Calculated properties

Crystal	Space group	Functional	ΔE_f [eV atom⁻¹]
Zr2Mn5Sn3	Pmm2	r²SCAN	0.00
Cu5 In1 Se4	P1, #1	r2SCAN+rVV10	-0.23
Cu1 F7 Ni1	C2/c, #15	r²SCAN	-1.60
P3 Sc2 Y2 Zr1	Pnma, #62	r2SCAN+rVV10	-1.32
NiScSe	P-1	r2SCAN+rVV10	-1.21
Ag8 F32 K5 Sc1	P422, #89	r²SCAN	-1.92
W6Ge	P4/nmm	r²SCAN	0.04
Cu2 Hf2 O5	C2/m, #12	r²SCAN	-2.58